DFT results

Calculations on monoclinic AlAs8Ga4In3 (No. 6) with CAM-B3LYP yield a computed lowest direct band-gap energy E_dir of 2.991 eV.
Calculations on rhombohedral Nb6Ti7 (No. 166) (in the unit cell of Nb6Mn7) with r2SCAN meta-GGA yield a mean density of states in a window of roughly ±0.4 eV centred on EF of 0.922 states/eV per atom.
Calculations on tetragonal Mg2P2Pt5 (No. 123) with DFT (PBEsol) yield a bulk modulus K of 182 GPa.
Calculations on Lu4SnSiS2 (I-4m2) with MS-PBEl yield an E_f of -1.21 eV atom⁻¹.
Calculations on tetragonal AuRuSc2 (No. 123) with PET-OMAD-S (machine-learned potential) yield a volume per atom of 17.3 Å^3/atom.
With DFT (PBEsol), we obtain for rhombohedral GdSb2Y (No. 166) (in the unit cell of GdYAs2) a mean density of states in a window of roughly ±0.2 eV centred on EF of 0.182 states/eV per atom, an average Fermi velocity of 6.790 10⁵ m/s, a spin polarization P close to the Fermi level of -1.44 % and a maximum local spin moment of 6.788 Bohr magnetons.
Calculations on monoclinic CoGa5LaNi (No. 15) with HSE12 yield a computed band gap of 0.00 eV.
Calculations on trigonal F6NaRhSr (No. 149) ((0001) in-plane biaxial strain of +2.4%) with DD-RSH-CAM yield a computed lowest direct band-gap energy E_dir of 9.373 eV.